{"formula": "Hf2CSn (11-20)", "sg": "R3m", "case": "9.9 Å slab", "xc": "DFT-PBEsol", "electronic density of states near the Fermi level (within about 0.2 eV) [states/eV per atom]": 0.546}
{"formula": "Ir5Rh", "sg": "Amm2", "case": "Pd substituting for Rh, 1 in 6", "xc": "r2SCAN+D3(BJ)-ATM", "electronic density of states near the Fermi level (within about 0.4 eV) [states/eV per atom]": 1.220}
{"formula": "In5Ga3P5Sb3", "sg": "P1", "xc": "DFT-HSE06", "calculated largest energy gap near the Fermi level [eV]": 0.585, "calculated HOMO-LUMO energy gap ΔE_HL [eV]": 0.585}
{"formula": "Ta5Mo3 (110)", "sg": "P4/mmm", "case": "6.8 Å slab", "xc": "DFT-r2SCAN", "electronic density of states near the Fermi level (within about 0.2 eV) [states/eV per atom]": 0.906}
{"formula": "Fe4IrAl5 (110)", "sg": "P4/mmm", "case": "4.1 Å slab", "xc": "DFT-HSE06", "magnetic moment per atom [μ_B/atom]": 1.12}
{"formula": "In5Al2As4Sb3", "sg": "Cm", "case": "neutral vacancy on the Al sublattice (next to 3 As and 1 Sb), 28-atom supercell, elemental reference states", "xc": "DFT (LDA)", "remark": "doubtful: it includes the strain energy of another functional's geometry", "formation energy [eV]": 3.21}
{"formula": "Pd3Ag", "sg": "Cmmm", "case": "Cd substitutional on Pd (next to 4 Ag and 8 Pd), substitution level 1/27", "xc": "SevenNet-l3i5 (machine-learned potential)", "substitutional energy [eV]": -0.83}
{"formula": "Tl4InBr5", "sg": "I4/m", "xc": "PET-MAD-S 1.6 (machine-learned potential)", "remark": "without LO-TO splitting", "top zone-centre optical mode [1/cm]": 81}